First-principles data

| formula | symmetry | case | method | result | observed |
|---|---|---|---|---|---|
| MgPdF6 (magnesium palladium fluoride) | No. 148 | - | DFT (r2SCAN) | ρ 4.26 g cm⁻³; energy relative to competing phases -68 meV/atom; energy of cohesion 3.73 eV/atom | density 4.21 g/cm³ (LiSbF6 type, X-ray) |
| WMoTe2Se2 | P-6m2 | carriers: holes | a model fitted to full electron-phonon transport (PBEsol, on bands fitted to HSE06's, with spin-orbit coupling) | highest direction-averaged hole power factor (PF), modeled by a fit to full matrix elements 19 μW/(cm K²) | - |
| MgAl10O16 (magnesium aluminum oxide) | No. 160 | - | r2SCAN, from the elastic constants | longitudinal sound velocity vl (polycrystalline average) 9.92 km/s; polycrystalline transverse sound velocity 5.57 km/s; elastic Debye temperature 866 K | - |
| HfSbTe | No. 129 | - | Meep, on r2SCAN | wire-grid polarisation extinction ratio for 365 nm light 47.0 dB; 365 nm transmittance as a wire-grid polarizer 61 % | - |
| LaZnAl3 intermetallic | No. 107 | spin-orbit: if heavy | DFT (r2SCAN) | minimum over directions of the phonon-limited resistivity ρ at 300 K (r2SCAN, with SOC correction if any) 23.68 μΩ cm; r2SCAN electrical resistivity anisotropy ratio (max/min, including any SOC correction) 1.30; ρph(77 K) from Ziman's formula (r2SCAN, with any SOC correction) 3.82 μΩ cm; r2SCAN phonon-limited temperature coefficient of resistivity α at 300 K with any correction for spin-orbit coupling 0.372 % per K; r2SCAN Drude scattering time τ of electrons at 300 K, including any SOC correction 17.3 fs; ħω_p (r2SCAN, incl. any SOC correction) 3.32 eV | - |
| AlWO4 (aluminum tungsten oxide) | No. 12 | - | hybrid DFT (HSE06) | magnetic moment 0.0 μ_B/atom | - |
| GaIn3SeS3 | No. 6 | - | r2SCAN+rVV10 | incompressibility 34 GPa | - |
| LiRu8N (lithium ruthenium nitride) | No. 156 | - | DFT (r2SCAN) | R(58.4 nm) from TDDFT 27.0 %; R(30.4 nm) from TDDFT 0.94 %; TDDFT absorption depth at 58.4 nm 4.2 nm; TDDFT absorption depth at 30.4 nm 19.8 nm | - |